Computed values

Calculations on the point defect Os$_{Ga}$ in InGaZnO$_4$ (indium gallium zinc oxide) in P2/m (Ga and Zn ordered in rows, charge +3, spin 1, about Cs symmetry, nucleus: In with 6 O at 2.14 to 2.39 Å, 3.72 Å from the atom with the most spin) with PBEsol on HSE06 geometries yield a ¹¹⁵In nuclear quadrupole coupling constant of 228 MHz and a site spin magnetisation (Voronoi-cell integration) of 0.006 electrons.